| compound | case | theory | maximum O-Hf-O angle [°] |
|---|---|---|---|
| gaseous Hf(OMe)4(NCMe) | name: (acetonitrile)tetramethoxohafnium | ωB97X-D3(BJ) | 117 |